formula  case  theory  remark  ΔΦ<sub>Bn</sub> (top interface, vs. stoichiometric interface) [eV]
TiN/o-Hf<sub>0.5</sub>Zr<sub>0.5</sub>O<sub>2</sub>/TiN stack in short circuit ((001)-oriented Pca2_1 film, N-terminated (111) electrodes)  8 cation layers thick, ordered alloy, rock-salt TiN strained to match the film, abrupt interfaces, single domain, polarization referenced to cubic fluorite, 1/2 extra O per outermost cation at the top interface, polarization pointing toward that interface  TASK on r2SCAN+rVV10 geometries  not checked against measurements; an electrode reconstructed; an electrode reconstructed in the reference capacitor  -1.66
short-circuited TiN(111)/AlN(0001)/TiN(111) capacitor with a wurtzite film and Ti-terminated electrodes  8 cation planes thick, rock-salt TiN strained to fit the film, abrupt single-domain model, with 1/3 N added for each outermost cation at its top interface, polarized away from the top interface  PBEsol on r2SCAN+rVV10 geometries  not checked against measurements; sensitive to spin in the reference capacitor  0.71
a shorted capacitor of polar (Pca21) Hf0.5Zr0.5O2 (001) between O-ended RuO2(100) electrodes  8 cation planes thick, ordered alloy, rutile RuO2 strained to fit the film, abrupt single-domain model, polarization counted from cubic fluorite, with 1 O added for each outermost cation at its top interface, polarized away from the top interface  LDA on r2SCAN+rVV10 geometries  not checked against measurements; sensitive to spin; sensitive to spin in the reference capacitor; the reference film became distorted at an interface  0.20
zero-bias MIM junction of FE HfO<sub>2</sub>(111) (Pca2_1) with Ru(0001) on both sides  6 cation planes thick, hcp Ru strained to fit the film, abrupt single-domain model, polarization counted from cubic fluorite, with 1/2 H added for each outermost cation at its top interface, polarized away from the top interface  LDA on r2SCAN+rVV10 geometries  not checked against measurements  0.10
TiN/o-HfO<sub>2</sub>/TiN stack in short circuit ((001)-oriented Pca2_1 film, Ti-terminated (111) electrodes)  8 cation planes thick, rock-salt TiN strained to fit the film, abrupt single-domain model, polarization counted from cubic fluorite, with 1/2 O removed and 1/2 F added for each outermost cation at its top interface, polarized toward the top interface  LDA on r2SCAN+rVV10 geometries  not checked against measurements  -0.25
a shorted capacitor of polar (Pca21) Hf0.5Zr0.5O2 (111) between Pt(111) electrodes  6 cation planes thick, ordered alloy, fcc Pt strained to fit the film, abrupt single-domain model, polarization counted from cubic fluorite, with Y in place of all the outermost cations and 1/2 O removed for each outermost cation at its top interface, polarized toward the top interface  RPBE on r2SCAN+rVV10 geometries  not checked against measurements; an electrode reconstructed; an electrode reconstructed in the reference capacitor  0.31
ferroelectric orthorhombic (Pca2_1) Hf<sub>0.5</sub>Zr<sub>0.5</sub>O<sub>2</sub>(111) sandwiched between short-circuited Rh(111) electrodes  6 cation planes thick, ordered alloy, fcc Rh strained to fit the film, abrupt single-domain model, polarization counted from cubic fluorite, with 1 O added for each outermost cation at its top interface, polarized away from the top interface  RPBE on r2SCAN+rVV10 geometries  not checked against measurements  0.65
a shorted capacitor of polar (Pca21) HfO2 (001) between W(110) electrodes  8 cation planes thick, bcc W strained to fit the film, abrupt single-domain model, polarization counted from cubic fluorite, with 1/2 O removed for each outermost cation at its top interface, polarized away from the top interface  TASK on r2SCAN+rVV10 geometries  not checked against measurements  -0.04
TiN/o-ZrO<sub>2</sub>/TiN stack in short circuit ((001)-oriented Pca2_1 film, Ti-terminated (111) electrodes)  8 cation planes thick, rock-salt TiN strained to fit the film, abrupt single-domain model, polarization counted from cubic fluorite, with 1 O removed for each outermost cation at its top interface, polarized toward the top interface  LDA on r2SCAN+rVV10 geometries  not checked against measurements; a band edge is near the Fermi level in r2SCAN+rVV10, so carriers may spill into the film; electrons in the film probably pin an interface's barrier; the film became distorted at an interface; a band edge is near the Fermi level in r2SCAN+rVV10, so carriers may spill into the film in the reference capacitor; electrons in the film probably pin an interface's barrier in the reference capacitor  -0.09